Simulation summary

ZrSnS$_4$ (Pmn2$_1$, No. 31), sheet, 2L
functional: r2SCAN+SOC
electron affinity: 6.26 eV